[RPBE] Sc3Sb3SeS2Te6, 2D sheet (remark: doubtful): valence band maximum below the vacuum level = 4.03 eV
[LDA+U] (110) β-zinc pyrovanadate surface in C2/m, no. 12, film thickness 10.1 Å: valence band maximum below the vacuum level = 7.78 eV
[PBE+D3] (100) alpha-cadmium sulphate surface, film thickness 6.6 Å: valence band maximum below the vacuum level = 7.43 eV
[r²SCAN] (110) zinc blende aluminum antimonide surface, film thickness 11.0 Å: valence band maximum below the vacuum level = 5.08 eV [experiment: ionisation energy = 5.15 eV (single crystal, (110) face, photoelectric threshold)]
[GGA-PBEsol] ordered InSe0.5S0.5, 2D sheet (remark: doubtful): valence band maximum below the vacuum level = 6.31 eV
[GGA-PBE] Sn4GeSeTe4 in R3m, (11-20) surface, 4.4 Å film: valence band maximum below the vacuum level = 4.63 eV
[HSEsol] boron arsenide (BAs), Al replacing B (Al_B) in a sheet, substituted fraction x = 1/16 (remark: doubtful: the step to a band edge, which was taken from another method's bands, may not hold here): valence band maximum below the vacuum level = 5.62 eV
[r²SCAN] (11-20) AlInPAs surface in R3m, no. 160, film thickness 10.3 Å: valence band maximum below the vacuum level = 5.41 eV
[DFT-LDA] W2MoS6 in Cm, no. 8, 2D sheet, number of layers: 2 (remark: doubtful): valence band maximum below the vacuum level = 5.63 eV
[vdW-DF-cx] rucklidgeite (Bi2PbTe4) in R-3m, no. 166, 2D sheet, 1 ML: valence band maximum below the vacuum level = 5.50 eV
[WC] (110) chalcopyrite copper indium sulfide surface, film thickness 7.9 Å: valence band maximum below the vacuum level = 5.23 eV [experiment: CuInS2 (I-42d): ionisation energy = 5.05 eV]
[GGA-PBE] (100) ordered AlP0.6As0.4 surface in Imm2, no. 44, film thickness 7.9 Å: valence band maximum below the vacuum level = 5.60 eV